Within r²SCANh, InAsO₄ (indium arsenate) (space group Cmcm) is found to have an E_form of -1.60 eV atom⁻¹. Experimentally, InAsO4 (phase not stated) has a formation enthalpy of -233.8 kcal/mol (298 K).

Within r2SCAN, CsNpO4 (space group P21/c) is found to have a total magnetic moment per atom of 0.00 μ_B/atom.